First-principles data

With HSE06 on r²SCAN geometries, we obtain for C_Si at the C core of the basal 90° Shockley partial in hexagonal SiC (No. 186) (4H polytype, Burgers vector 1/3⟨1-100⟩, line along ⟨11-20⟩, glide plane (0001), core structure: glide set, with the single-period reconstruction, one defect per 12.3 Å of line) (remark: the same calculation in r2SCAN missed its lab check in Si) a defect–dislocation interaction energy, attraction counted as positive, Fermi energy 0.51 eV above the valence band edge of 1.12 eV and a defect–dislocation interaction energy, attraction counted as positive, Fermi energy 2.61 eV above the valence band edge of 1.02 eV.